First-principles data

| Crystal | Symmetry | Method | Remark | Maximum zone-center phonon frequency (no LO-TO splitting) [cm-1] |
|---|---|---|---|---|
| CHfN3Zr3 | #123 | HSE06 | without LO-TO splitting | 571 |
| Au2SeW | #166 | PBEsol | without LO-TO splitting | 123 |
| CuMgO4Zn2 | #121 | MACE-MPA-0 (machine-learned potential) | without LO-TO splitting | 472 |
| Zr2WAl2 | P4/mbm | HSE12s | without LO-TO splitting | 454 |
| P2Se3 | P-3m1 | MACE-MPA-0+D3(BJ) (machine-learned potential) | without LO-TO splitting | 347 |
| Mg3Y4Sn | R-3m | PET-OMAD-S (machine-learned potential) | without LO-TO splitting | 223 |
| Pt6SnTi | #123 | PET-OMat-S (machine-learned potential) | without LO-TO splitting | 226 |
| GaO3Sb | #99 | rev-vdW-DF2 | without LO-TO splitting | 654 |
| AsGa3PSb | #156 | PBEsol | without LO-TO splitting | 348 |
| B4V | #71 | PET-OMat-S (machine-learned potential) | without LO-TO splitting | 871 |
| AlCd4GaPd2 | #187 | PET-OMat-S (machine-learned potential) | without LO-TO splitting | 261 |
| Ag6GaZn | #123 | PBEsol | without LO-TO splitting | 178 |
| Fe2Ga5InTi8 | #139 | PET-OMat-S (machine-learned potential) | without LO-TO splitting | 293 |
| rocksalt yttrium(III) nitride | - | SOGGA | without LO-TO splitting | 195 |
| Co2InLu | #51 | PET-OMat-S (machine-learned potential) | without LO-TO splitting | 242 |
| U2Ta | P6/mmm | PBEsol | without LO-TO splitting | 153 |